{"formula": "CoSn2", "sg": "I4/mcm", "case": "(101) surface, ending in Sn over Co", "xc": "DFT-r2SCAN", "surface energy [J/m²]": 0.72}
{"formula": "calcium ferrite-type CaAl₂O₄", "sg": "Pnma", "case": "(100) face, top layer Ca, then O", "xc": "DFT-r2SCAN", "surface energy [J/m²]": 1.74}
{"formula": "orthorhombic ErPtAl", "sg": "Pnma", "case": "(101) face, top layer ErPt, then Er", "xc": "DFT-r2SCAN", "surface energy [J/m²]": 1.44}
{"formula": "InSe2", "sg": "C2/m", "case": "(11-2) surface, ending in 2 Se over In", "xc": "r2SCAN+rVV10", "surface energy [J/m²]": 0.39}
{"formula": "monoclinic BaSF", "sg": "C2/m", "case": "(111) face, top layer SF, then 2 Ba", "xc": "DFT-r2SCAN", "surface energy [J/m²]": 0.38}
{"formula": "orthorhombic EuDyCuS₃", "sg": "Pnma", "case": "(001) face, top layer half a plane of Eu, then S", "xc": "DFT-r2SCAN", "surface energy [J/m²]": 0.78}
{"formula": "tetragonal AgIn₃P₂Te₂", "sg": "P4̄m2", "case": "(001) face, top layer half a plane of Ag, then Te", "xc": "r2SCAN+rVV10", "surface energy [J/m²]": 0.34}
{"formula": "Ba2MnSi2O7", "sg": "C2/c", "case": "(010) surface, ending in 2 Ba over 2 O", "xc": "r2SCAN+U", "surface energy [J/m²]": 0.80}
{"formula": "Ca2SnO2S2", "sg": "C2/m", "case": "(111) surface, ending in O over S", "xc": "DFT-r2SCAN", "surface energy [J/m²]": 0.63}
{"formula": "Pd4Si", "sg": "Cmmm", "case": "(010) surface, ending in 2 Pd over Si", "xc": "DFT-r2SCAN", "surface energy [J/m²]": 1.37}
{"formula": "rhombohedral InP₃ (indium triphosphide)", "sg": "R3̄m", "case": "(011̄2) face, top layer In, then P", "xc": "DFT-r2SCAN", "surface energy [J/m²]": 0.77}
{"formula": "alpha-RhBi₂", "case": "(100) face, top layer Bi, then Rh", "xc": "DFT-r2SCAN", "surface energy [J/m²]": 0.75}
{"formula": "orthorhombic WFeB", "sg": "Pnma", "case": "(001) face, top layer Fe, then B", "xc": "DFT-r2SCAN", "surface energy [J/m²]": 3.25}
{"formula": "rhombohedral Ca₃Cu₂Al₇", "sg": "R3̄m", "case": "(011̄2) face, top layer 2 Al, then Cu", "xc": "DFT-r2SCAN", "surface energy [J/m²]": 1.07}
{"formula": "orthorhombic CaAuGa", "sg": "Pnma", "case": "(001) face, top layer Ca, then Au", "xc": "DFT-r2SCAN", "surface energy [J/m²]": 1.08}
{"formula": "tetragonal LaAgOS (lanthanum silver oxysulfide)", "sg": "P4/nmm", "case": "(101) face, top layer La, then AgO", "xc": "DFT-r2SCAN", "surface energy [J/m²]": 0.87}
{"formula": "cubic Co₄N (tetracobalt nitride)", "sg": "Pm3̄m", "case": "(110) face, top layer half a plane of Co₂N, then 2 Co", "xc": "DFT-r2SCAN", "surface energy [J/m²]": 2.06}
{"formula": "hexagonal CrNb₃S₆", "sg": "P6₃22", "case": "(101̄0) face, top layer half a plane of Nb₂S₄, then CrNb₂S₄", "xc": "DFT-r2SCAN", "surface energy [J/m²]": 1.53}
{"formula": "rhombohedral SrMn(CO₃)₂", "sg": "R3̄", "case": "(101̄4) face, top layer O, then O and SrMnC₂O₂", "xc": "r2SCAN+U", "surface energy [J/m²]": 0.45}
{"formula": "orthorhombic Sr₂MnZrS₅", "sg": "Cmc2₁", "case": "(130) face, top layer 2 S, then S", "xc": "DFT-r2SCAN", "surface energy [J/m²]": 0.64}
{"formula": "Bi6RuO12", "sg": "P-1", "case": "(10-1) surface, ending in Bi over O and BiO", "xc": "DFT-r2SCAN", "surface energy [J/m²]": 0.31}
{"formula": "monoclinic Tc₂P₃", "sg": "C2/m", "case": "(001) face, top layer TcP, then P", "xc": "DFT-r2SCAN", "surface energy [J/m²]": 1.53}
{"formula": "chalcopyrite ZnSiAs2", "sg": "I-42d", "case": "(110) surface, ending in ZnSiAs2 over ZnSiAs2", "xc": "DFT-r2SCAN", "surface energy [J/m²]": 0.77}
{"formula": "C11H18CdO10", "sg": "P-1", "case": "(010) surface, ending in 4 H (out of H4O) over H, CHO, O (out of H4O) and H", "xc": "r2SCAN+rVV10", "surface energy [J/m²]": 0.23}
{"formula": "tetragonal Y₄ZrN₅", "sg": "I4/m", "case": "(001) face, top layer Y₄ZrN₅, then Y₄ZrN₅", "xc": "DFT-r2SCAN", "surface energy [J/m²]": 1.18}
{"formula": "hexagonal LuCuO₂", "sg": "P6₃/mmc", "case": "(101̄0) face, top layer CuO₂, then 2 Lu", "xc": "DFT-r2SCAN", "surface energy [J/m²]": 0.94}
{"formula": "monoclinic MgMo₂O₇ (magnesium dimolybdate)", "sg": "P2₁/c", "case": "(001) face, top layer O, then O and MgO₂", "xc": "DFT-r2SCAN", "surface energy [J/m²]": 0.21}
{"formula": "monoclinic Ca₃Ge₂P₄", "sg": "P2₁/c", "case": "(010) face, top layer Ca₂P, then P", "xc": "DFT-r2SCAN", "surface energy [J/m²]": 0.93}
{"formula": "tetragonal Y₂Sc₄Ge₃O₂", "sg": "I4/mmm", "case": "(101) face, top layer ScO, then Y", "xc": "DFT-r2SCAN", "surface energy [J/m²]": 1.26}
{"formula": "hexagonal RbNiCl₃ (rubidium nickel trichloride)", "sg": "P6₃/mmc", "case": "(112̄0) face, top layer Cl, then RbNiCl", "xc": "r2SCAN+U", "surface energy [J/m²]": 0.21}
{"formula": "Ba2AgAu4Sb3", "sg": "P-4m2", "case": "(001) surface, ending in half a plane of Au over Sb", "xc": "r2SCAN+rVV10", "surface energy [J/m²]": 0.74}
{"formula": "orthorhombic Na₅VO₅", "sg": "Pbcm", "case": "(111) face, top layer half a plane of Na₄O₂, then 2 Na", "xc": "DFT-r2SCAN", "surface energy [J/m²]": 0.56}